First-principles data

When Ni2PtSi4Ti in Pm, #6 is calculated with r²SCAN, the electronic density of states near the Fermi level (within about 0.2 eV) is 0.416 states/eV per atom.
When D022 Ni3V is calculated with GGA-PBEsol, the electronic density of states near the Fermi level (within about 0.2 eV) is 0.659 states/eV per atom and the mean carrier speed at the Fermi energy is 2.744 10⁵ m/s.
When FeO6Sr2Zr in Fm-3m, #225 (uniaxial [110] strain of +1.6%) is calculated with GGA-PBE, the electronic density of states near the Fermi level (within about 0.2 eV) is 0.367 states/eV per atom, the spin polarisation near the Fermi level is -99.95 %, the largest on-site spin moment is 1.605 Bohr magnetons, the strain-induced change in total energy is 2.166 meV/atom and the tension-positive uniaxial stress is 3.479 GPa.
When CsCl-type RuZr is calculated with GGA-PBE, the electronic density of states near the Fermi level (within about 0.2 eV) is 0.314 states/eV per atom and the mean carrier speed at the Fermi energy is 6.581 10⁵ m/s.
We ran rVV10 on BiH6NbZr2 in Amm2, #38 (under 1.5 GPa pressure) and found that its electronic density of states near the Fermi level (within about 0.2 eV) is 0.403 states/eV per atom.
When CoFe3NiPt in P4mm, #99 ((001)-plane biaxial strain: +0.5%) is calculated with GGA-PBEsol, the electronic density of states near the Fermi level (within about 0.2 eV) is 0.966 states/eV per atom, the spin polarisation near the Fermi level is -64.14 %, the largest on-site spin moment is 2.771 Bohr magnetons, the strain-induced change in total energy is 0.251 meV/atom and the mean in-plane stress (negative in compression) is 0.798 GPa.
We ran LDA on InLi3 in Fm-3m, #225 (same cell size and shape as Li3Cd) and found that its electronic density of states near the Fermi level (within about 0.2 eV) is 0.369 states/eV per atom, its mean carrier speed at the Fermi energy is 8.832 10⁵ m/s, its Voigt–Reuss–Hill shear modulus is 21.78 GPa, its E_Hill is 54.51 GPa, its elastic modulus C11 is 49.73 GPa and its elastic modulus C12 is 29.96 GPa.
When CNTa2Ti2 in Pm, #6 (same cell size and shape as Hf2Ti2CN) is calculated with rev-vdW-DF2, the electronic density of states near the Fermi level (within about 0.2 eV) is 0.512 states/eV per atom.
We ran r²SCAN on Al2AsN in Cm (+1% biaxial strain in the (010) plane) and found that its electronic density of states near the Fermi level (within about 0.2 eV) is 0.027 states/eV per atom, its strain-induced change in total energy is 2.022 meV/atom and its mean in-plane stress (negative in compression) is 2.088 GPa.
We ran GGA-PBEsol on ordered W0.6Mo0.4 in Fmmm, #69 ((001)-plane biaxial strain: -1%) and found that its electronic density of states near the Fermi level (within about 0.2 eV) is 0.514 states/eV per atom, its strain-induced change in total energy is 5.539 meV/atom and its mean in-plane stress (negative in compression) is -5.596 GPa.
We ran BLYP on ordered Hf0.5Zr0.5N in C2/m, #12 (uniaxial [001] strain of -3%) and found that its electronic density of states near the Fermi level (within about 0.2 eV) is 0.275 states/eV per atom.
We ran GGA-PBEsol on FeSi-type chromium monosilicide (uniaxial [111] strain of +0.5%) and found that its electronic density of states near the Fermi level (within about 0.2 eV) is 1.057 states/eV per atom, its strain-induced change in total energy is 0.285 meV/atom and its tension-positive uniaxial stress is 1.637 GPa.
We ran r²SCAN on AuCu3-type In3Sc ((111) in-plane biaxial strain of -1.5%, no out-of-plane cell relaxation) (remark: doubtful) and found that its electronic density of states near the Fermi level (within about 0.2 eV) is 0.473 states/eV per atom and its mean carrier speed at the Fermi energy is 6.020 10⁵ m/s.
When TiW in Cmmm, #65 is calculated with GGA-PBE, the electronic density of states near the Fermi level (within about 0.2 eV) is 1.402 states/eV per atom and the mean carrier speed at the Fermi energy is 3.972 10⁵ m/s.
We ran rSCAN on hcp Cd in P63/mmc and found that its electronic density of states near the Fermi level (within about 0.2 eV) is 0.214 states/eV per atom and its mean carrier speed at the Fermi energy is 14.64 10⁵ m/s.
When selenium in C2/m, #12 (under 6 GPa pressure) is calculated with PBEsol+D3(BJ) (remark: doubtful), the electronic density of states near the Fermi level (within about 0.2 eV) is 0.117 states/eV per atom.